a-InGaZnO (In:Ga:Zn = 2:3:1), O atom (bonded to 2 In and 1 Ga at 1.81 to 2.16 Å), defect-free, melt-quenched sample 2; DFT-r2SCAN (remark: such values missed their lab check; a learned potential made the glass); ¹⁷O quadrupolar coupling constant C_Q: 4.22 MHz; asymmetry parameter η of the electric field gradient tensor: 0.88
zinc-blende Si0.5Ge0.5 (space group F-43m, No. 216), Fe in an interstitial position, an ordered alloy, charge 0, spin 1, about Td symmetry; DFT-HSE06; spin population summed over all Fe atoms: 2.33 electrons; spin population summed over all Ge atoms: -0.29 electrons; spin population summed over all Si atoms: -0.04 electrons
CuAl2 (space group I4/mcm, No. 140), substitutional-interstitial Mo-O pair (Mo on the Al site), θ phase structure, 96-site supercell, 3.68 Å apart, sharing 1 host neighbour, O beside 4 Al; DFT-r2SCAN; relaxation volume change ΔV_rel on pairing: 0.7 Å^3; largest displacement among the host lattice atoms: 0.48 Å; Bader charge on Mo: -0.64 e; nearest Mo–Al separation: 2.52 Å; distance of the molybdenum atom from its nominal lattice position: 0.65 Å; Bader charge on O: -1.82 e
a-InGaZnO (In:Ga:Zn = 4:1:1), Ga atom (bonded to 4 O; 3.78 Å from the defect) at interstitial H (charge -1; as H on metal; nearest metals Zn at 1.7 Å, Ga at 1.7 Å, Zn at 2.3 Å, Zn at 2.7 Å and Ga at 3.1 Å); DFT-r2SCAN (remark: not checked against measurements; a learned potential made the glass; usually not the lowest form at this charge; without the cell's charged background, about 0.2 eV higher per unit of positive charge; with the core hole its sign may differ); Ga 1s binding energy shift in the initial-state approximation, relative to the Ga mean in the pristine film: -0.06 eV; initial-state Ga 1s core-level binding energy shift relative to the same atom in the defect-free structure: -0.12 eV
amorphous oxide of In and Zn in the atomic ratio 1:3, O atom (bonded to 4 Zn at 2.01 to 2.10 Å), defect-free, melt-quenched sample 4; r²SCAN with semicore states (remark: such values missed their lab check; a learned potential made the glass; the sign means little, as η is near 1); ¹⁷O quadrupolar coupling constant C_Q: 2.26 MHz
MoH2* + H* → MoH* + H2* on Si-terminated Mo3Si(110); optB88-vdW//rev-vdW-DF2 (remark: the same calculation in rev-vdW-DF2 missed its lab check); ΔE‡ from the separately adsorbed reactants: 0.19 eV
amorphous InGaZnO4 quenched at 270 K/ps, O atom (of a hydroxyl; neighbours In at 2.17 Å (which has 6 O), In at 2.19 Å (3 O); H at 1.048 Å; 1.05 Å from the defect) at interstitial H (charge -1; as a hydroxyl; nearest metals Ga at 2.2 Å, In at 2.6 Å, In at 2.6 Å, Zn at 2.9 Å and In at 3.4 Å); HSE06 ΔSCF on r²SCAN geometries (remark: a learned potential made the glass; it may ionize in a larger cell; metals trap two of the electrons, and in HSE06 such forms are almost never as stable as charge +1; without the cell's charged background, about 0.2 eV higher per unit of positive charge); ΔBE(O 1s) relative to the O mean in the defect-free film: -0.04 eV
isolated slab with 8 metal-atom layers built from bulk P21/c Hf0.5Zr0.5O2 in the (-101) orientation, layered Hf/Zr ordering, 2 adsorbed H2O per face, 35 Å² surface cell; r²SCAN+rVV10 (remark: this method missed its lab check); surface energy σ (mean of both faces, relative to the crystal and free H2O at 0 K): 0.2 J m-2; total-energy change on adsorption per H2O added to the pristine slab (negative if stabilizing): -1.637 eV
dissociation of adsorbed MoO2Cl2 into adsorbed MoOCl2 and O on Cl-precovered Mo(110) (8.0 Cl atoms per nm²), periodic surface cell of 1.12 square nanometres; harmonic transition-state theory on rev-vdW-DF2 (remark: this method missed its lab check on clean surfaces' barriers; the layer rearranges into a higher form than its reference, and a lower one may exist; the saddle has no imaginary mode on a rigid slab; may be too fast, as any rise to the separated fragments isn't counted); log10 of the forward rate constant in s⁻¹ at 200 °C: 4.3; log10 of the forward rate constant in s⁻¹ at 300 °C: 5.8; log10 of the forward rate constant in s⁻¹ at 400 °C: 6.8
formation of the CO⁺/Cl⁻ ion pair in electron collisions with free ClCO molecules; PBE0-D3(BJ)//ωB97X-D3(BJ) (remark: not checked against measurements); thermochemical onset at 0 K: 11.13 eV
missing O atom near the interface of amorphous HfO2 with amorphous InGaZn4O7, interface 2, depth 2.0 Å into a-InGaZn4O7, CN(Ga) = 1, CN(In) = 1, CN(Zn) = 2; DFT-r2SCAN (remark: one site in one model; the defect moves or rebonds away from this site; includes a wider rearrangement of the stack; not converged with the cell's size; a lower structure may be missing; the same calculation in HSE06 missed its lab check); spacing of the (q/q−1) and (q+1/q) charge transition levels, U_eff = ε(q/q−1) − ε(q+1/q), at q = +1: -1.59 eV
bare Al(110) following oxygen adsorption, 1.1 × 10¹⁴ cm⁻² O added, reaction 1/2 O2(g) → O(surface), in-plane supercell area: 0.90 nm2; rev-vdW-DF2//r²SCAN+rVV10 (remark: r2SCAN+rVV10 missed its lab check); coverage-averaged reaction energy, 0 → this coverage: -4.09 eV
the gas-phase oxidative addition Ir(C2H4)(acac) + SiH4 → IrH(C2H4)(SiH3)(acac), acac: acetylacetonate; ωB97X-D3(BJ); distance in the product between the formerly bonded Si and H atoms: 2.00 Å; Mayer bond order (MBO) of the cleaved Si–H bond in the product: 0.24; distance between the newly bonded Ir and Si atoms in the product: 2.29 Å; Ir–Si Mayer bond order in the product (new bond): 1.02; distance between the newly bonded Ir and H atoms in the product: 1.58 Å; Ir–H Mayer bond order in the product (new bond): 0.74
a-InGaZnO (In:Ga:Zn = 2:1:1), In atom (bonded to 5 O and 1 H; to 5 O without the defect; 1.96 Å from the defect) at interstitial H (charge -1; as H on metal; nearest metals Zn at 1.7 Å, In at 2.0 Å, Ga at 2.7 Å, In at 3.2 Å and In at 3.3 Å); DFT-r2SCAN (remark: not checked against measurements; a learned potential made the glass; usually not the lowest form at this charge; without the cell's charged background, about 0.2 eV higher per unit of positive charge; with the core hole its sign may differ); In 1s binding energy shift in the initial-state approximation, relative to the In mean in the pristine film: 0.17 eV; initial-state In 1s core-level binding energy shift relative to the same atom in the defect-free structure: -0.17 eV
gas-phase reaction MoH2(EtCp)2 → MoH2(EtCp) + EtCp; rev-vdW-DF2//PBE0-D3(BJ) (remark: not checked against measurements; a ground state's spin is unsure); 298 K enthalpy of reaction: 507.6 kJ/mol
amorphous SiO2 with 4.1 OH per nm², reaction Ru(tmm)(CO)3 → Ru(tmm)(CO)2* + CO (Ru(tmm)(CO)3 = tricarbonyl(trimethylenemethane)ruthenium) at a full inhibitor layer of butyl(dimethylamino)dimethylsilane (bound by SiMe2(nBu)(NMe2) + H* → SiC6H15* + C2H7N; 2.1 per nm²), less one molecule per cell,, 1.45 nm² cell, gas at 10 Pa; transition-state theory on r²SCAN+rVV10 (remark: not checked against measurements; one patch of a glass that a learned potential made; the slab has a lower form; with estimated vibrations); log10 of the prefactor of the reaction from the adsorbed state in s⁻¹ at 250 °C: 11.9; log10 of the rate constant from the adsorbed state in s⁻¹ at 250 °C: -5.2
Cl2 on fluorinated α-Al2O3(0001) with 15.3 bridging F/nm², adsorbed as the whole molecule, 0.73 per square nanometre; RPBE-D3//r²SCAN+rVV10 (remark: not checked against measurements); adsorbate binding energy Eb (more negative = stronger binding): -0.18 eV
B2 surface species on a NiSi2(111) slab with silicon termination; optB88-vdW//rev-vdW-DF2 (remark: the same calculation in rev-vdW-DF2 missed its lab check); ΔEf [BH3(g)/H2(g) reference]: 0.09 eV
Ta (space group Im-3m, No. 229), isolated 0.7 nm thick (110) slab, 3 atomic layers thick, top surface covered by an ordered chlorine overlayer at 6.5 atoms nm⁻², T = 300 K, current ∥ [001]; PBEsol + non-self-consistent spin-orbit coupling on rescaled r²SCAN geometries (remark: not checked against measurements); width-normalised ballistic conductance for a chemical potential shift of -0.2 eV: 12.7 G₀/nm; width-normalised ballistic conductance for a chemical potential shift of -0.1 eV: 11.8 G₀/nm; width-normalised ballistic conductance for a chemical potential shift of +0.1 eV: 11.0 G₀/nm; width-normalised ballistic conductance for a chemical potential shift of +0.2 eV: 10.7 G₀/nm
Si migration along the Σ9 (221)[1-10] symmetrical tilt grain boundary in fcc Cu; RPBE (remark: the same calculation in r2SCAN missed its lab check); ΔE for moving the solute from its most stable bulk Cu site to the segregation site (negative = downhill): -0.20 eV
one Y atom on free-standing monolayer GaS with one S vacancy in the upper face; r²SCAN+rVV10 (remark: not checked against measurements; a trap on the path costs more to leave; from below, a trap on the path costs more to leave; the highest hop lies on one face, not in the crossing; leaving the opening costs more); through-layer migration barrier for an atom landing on the upper face, relative to its landing site: 1.35 eV; Ea for penetration of the sheet from below, from the landing site: 0.40 eV
amorphous HfO2 with 6.7×10¹⁴ OH/cm², (dimethylamino)trimethylsilane adsorbed, supercell area 1.19 nm², p_gas = 10 Pa; transition-state theory on HSE06-D3(BJ)//r²SCAN+rVV10 (remark: not checked against measurements; one patch of a glass that a learned potential made); common logarithm of the fraction of sites occupied by the intact molecule at equilibrium at 250 °C, disregarding reactions: -4.1
dissociative ionization of gaseous Ir(O2CH)2 by electron impact to give Ir(O2CH), rearranged O2CH⁺ and 2 outgoing electrons; B2GP-PLYP-D3(BJ)//ωB97X-D3(BJ) (remark: not checked against measurements; a ground state's spin is unsure); thermochemical onset at 0 K: 12.55 eV
clean (001) surface of C54-type TiSi2, reaction Ru(tmm)(CO)3 → Ru(CO)3* + tmm* (Ru(tmm)(CO)3 = tricarbonyl(trimethylenemethane)ruthenium) at a full inhibitor layer of butanethiol (bound by BuSH → C4H9S* + H*; 5.1 per nm²), supercell area 1.57 nm², p_gas = 10 Pa; transition-state theory on optB88-vdW//r²SCAN+rVV10 (remark: not checked against measurements; a surface atom is drawn up, over an unknown barrier; from a constrained structure, not a true saddle; its electronic state is in doubt; other bonds change too; the slab has a lower form; with estimated vibrations); activation energy for reaction out of the adsorbed state from the Arrhenius equation at 250 °C: 3.40 eV; log10 of the rate constant from the adsorbed state in s⁻¹ at 250 °C: -21.3; log10 of the reactive sticking probability at 250 °C: -34.5
NbS (space group P-6m2, No. 187), r2SCAN-relaxed structure; LAK; G/A (ballistic) across (0001): 1.07 ×10¹⁵ S/m²; G/A (ballistic) across (10-10): 0.822 ×10¹⁵ S/m²; G/A (ballistic) across (11-20): 0.826 ×10¹⁵ S/m²; G/A (ballistic) across (10-11): 0.945 ×10¹⁵ S/m²
CHNC(CH3)NC on the (10-15) surface of ruthenium; RPBE//rev-vdW-DF2 (remark: the same calculation in rev-vdW-DF2 missed its lab check); ΔEf (vs. CH4(g), NH3(g), H2(g)): 6.22 eV
SiC (space group F-43m), Sn on Si's site at the coherent twin boundary on (111), a rotation twin, charge 0; DFT-r2SCAN; Bader charge on Sn at the site closest to the fault plane: 1.60 e; dNN(Sn), site closest to fault plane: 2.091 Å; QTAIM charge of Sn at a site remote from the fault: 1.61 e; Sn nearest-neighbour distance far from the fault plane: 2.089 Å; relaxation volume far from the fault: 9.7 Å^3
Sr-doped brookite TiO2 (1 Sr on Ti sites and 1 oxygen vacancy per 8 f.u.), lowest-energy config. found, stress σ = 0; DFT (LDA) (remark: the same calculation in r2SCAN+rVV10 missed its lab check; the brookite cell is partly reconstructed; these methods wrongly put other TiO2 phases below rutile; the brookite cell's phonons weren't tested); energy difference ΔE relative to the rutile structure: -60.3 meV per formula unit
gaseous CClBr3⁺, doublet, rearranged, cation of: tribromochloromethane; ωB97X-D3(BJ) (remark: the ion is at best metastable); distance between the carbon and chlorine atoms: 1.703 Å; closest C-Br distance: 1.875 Å
HCl* → Cl* + H* on Cl-precovered Ir(111) (6.8 Cl atoms/nm²), periodic surface cell of 1.03 square nanometres; harmonic transition-state theory on optB88-vdW//rev-vdW-DF2 (remark: the same calculation in rev-vdW-DF2 missed its lab check on clean surfaces' barriers; an adsorbed state may be short-lived); log10 of the forward rate constant in s⁻¹ at 200 °C: 11.8; log10 of the forward rate constant in s⁻¹ at 300 °C: 11.8; log10 of the forward rate constant in s⁻¹ at 400 °C: 11.9
(2×1) Si(001) with H termination everywhere else, band of the wag of SiH2 bonded to C and Cl (one mode per cell) at the reacting site after the step SiH2Cl2(g) → SiH2Cl* + Cl* (at the two atoms of one dimer (bare Si and bare C)), slab model with a cell area of 2.4 nm²; rev-vdW-DF2 (remark: the product may have lower forms); harmonic vibrational frequency: 853 1/cm
pair of neutral Fe and Hf atoms in vacuum, lowest electronic state obtained, classical binary collision, repulsive part of the potential only, energy in the centre-of-mass frame; scalar-relativistic r²SCAN (remark: not checked against measurements); transport cross section at 100 eV: 3.77 Å²; transport cross section at 300 eV: 2.53 Å²; transport cross section at 1000 eV: 1.50 Å²; transport cross section at 3000 eV: 0.837 Å²